DFT results

Task: estimate the rev-vdW-DF2 result for HCHO(a) → CH2(a) + O(a) on Ru(0001) precovered with 1.3 1,5-COD/nm² (1.59 nm² cell, cod: 1,5-cyclooctadiene) (remark: this method missed its lab check on clean surfaces' barriers; any barrier to entering the layer is left out).
Answer: energy of the transition state relative to the gas-phase reactant -0.57 eV

Task: estimate the RPBE//rev-vdW-DF2 result for O2* dissociation to 2 O* on CH2CHCH2/Rh(211) at a coverage of 2.8 CH2CHCH2/nm² (A = 1.07 nm²) (remark: any barrier to entering the layer is left out).
Answer: energy of the transition state relative to the gas-phase reactant -0.76 eV

Q: What does RPBE//rev-vdW-DF2 give for the reaction Mo(PhMe)2* → Mo(cyclo[C(CH2)CHCHCHCHCH])(PhMe)* + H* on Mo(110) precovered with 9.1 NH per nm² (A = 1.75 nm²) (remark: the layer has a lower arrangement that the search missed; the barrier may be too high, as the path starts above the reactants' lowest state; the layer rearranges into a higher form than its reference, and a lower one may exist; any barrier to entering the layer is left out)?
A: The energy of the transition state relative to the gas-phase reactant is 2.70 eV.

Q: What does rev-vdW-DF2 give for the reaction CH3CH2I* → CH2CH2I* + H* on Ir(111) precovered with 1.9 hfac per nm² (1.61 nm² cell, hfac: hexafluoroacetylacetonate) (remark: this method missed its lab check on clean surfaces' barriers; any barrier to entering the layer is left out)?
A: The energy of the transition state relative to the gas-phase reactant is -0.47 eV.